Computed values

At the HSEsol level, intermetallic CrRu2MgZn (space group Pmmn) shows a computed VBM–CBM gap of 0.0 eV. At the BLYP level, CrRuP (space group Pnma) (at 7.5 GPa) shows a computed VBM–CBM gap of 0.2 eV. At the HSE06 level, intermetallic LiLuNiPb (space group F-43m) (+0.5% biaxial strain in the (001) plane) shows a computed VBM–CBM gap of 0.4 eV. According to DD-r²SCANH, Na5H4F (space group R-3m) (+1% biaxial strain in the (0001) plane, other dimensions held) has a computed VBM–CBM gap of 6.4 eV.